Computed values

According to PBEsol ΔSCF on r2SCAN geometries, the As(Ga)-Ga(As) complex in zinc blende GaAs (charge 0, atom: As with 4 Ga at 2.44 to 2.49 Å, 3.9 Å from the defect) (remark: such values missed their lab check; one k-point can split like atoms by about 0.3 eV) has an As 3d core-level shift (CLS) referenced to the ideal bulk crystal of -0.15 eV.